Within r²SCAN+rVV10, a neutral Cd atom on Ga's site in clean GaP(110) (1.25 nm² cell) is found to have an average length of the bonds to the host lattice formed by cadmium in the topmost atomic plane of 2.49 Å, a bond length averaged over all bonds from a second-atomic-layer Cd atom to the host lattice of 2.55 Å, a mean Cd–host bond length with Cd two atomic layers below the topmost layer of 2.50 Å, an average cadmium–host bond distance in the fourth atomic layer of 2.49 Å and a mean distance from cadmium in the sixth atomic layer to its bonded host neighbours of 2.49 Å.